Formula  Space group  System  Theory  Remark  Result
Ag2 Te4 Ti1 Zn1  I-4  -  HSE06  -  calculated band gap 1.24 eV
Li2 Pb1 S1 Se2  Cmc2<sub>1</sub>  -  PBEsol  without LO-TO splitting  highest zone-center phonon 351 cm⁻¹
Cu1 In2 Sn2  Fmm2  -  HSE06  -  density of states within about 0.4 eV of the Fermi level 0.407 states/eV per atom
Cd3 Hg1 Se1 Te3  R3m  -  PBEsol  without LO-TO splitting  highest zone-center phonon 166 cm⁻¹
As4 O1 S3  P1  biaxial ε<sub>∥</sub> = -3%, (001) plane  r2SCAN+D3(BJ)  -  lowest optical phonon at the zone centre (negative if imaginary) 45.16 cm⁻¹
Co4 Ga3 Ge1  P4/mmm  -0.5% [110] uniaxial strain  HSE12s  -  magnetic moment 0.96 μB per atom
Ruddlesden-Popper Ba<sub>2</sub>SnO<sub>4</sub>  -  under +3% shear between [001] and [100]  HSE06  -  mean distance to the nearest neighbour 2.229 Å; shortest distance from O to its first shell of neighbours 2.057 Å; longest distance from O to its first shell of neighbours 2.076 Å
Fe3 V1  Pm-3m  -  r2SCAN+SOC  doubtful  density of states within about 0.2 eV of the Fermi level 0.955 states/eV per atom; largest spin moment on one atom 2.374 μB; largest orbital moment on one atom, in size 0.070 μB
Ag3 Au1 La2 Si4  C222  -  PET-OMat-S (machine-learned potential)  -  formation energy -0.54 eV per atom
Ga1 In2 P3  P3m1  biaxial ε<sub>∥</sub> = -1.5%, (0001) plane  r²SCAN  -  lowest optical phonon at the zone centre (negative if imaginary) 50.88 cm⁻¹; mean lattice thermal conductivity at 300 K 38.96 W/(m K); lattice thermal conductivity across the c axis at 300 K 39.84 W/(m K); lattice thermal conductivity along the c axis at 300 K 37.19 W/(m K); mean lattice thermal conductivity at 300 K with a single isotope of each element 39.75 W/(m K)
H2HgNCl  Pmma  -1% uniaxial strain along [010]  HSE06+D3  -  volume 15.1 Å³ per atom
Ag1 Ca6 Pt1  Amm2  -  PBEsol  -  formation energy -0.38 eV per atom
As1 Bi2 Sb1 Se2 Te4  Pm  -  optB86b-vdW  -  formation energy -0.21 eV per atom
Ge1 Na1 P1  R3m  -  PET-OMAD-S (machine-learned potential)  -  lowest optical phonon at the zone centre (negative if imaginary) 108.8 cm⁻¹
Ca1 H6 Ir1 K1  F-43m  -  MACE-MPA-0 (machine-learned potential)  -  shear modulus (Hill average) 22.83 GPa; Young's modulus (Hill average) 58.24 GPa; elastic constant C11 73.37 GPa; elastic constant C12 28.12 GPa; elastic constant C44 22.98 GPa; Poisson's ratio (Hill average) 0.275
BaPdAgGa  R3m  -  PET-OMat-S (machine-learned potential)  -  volume 25.9 Å³ per atom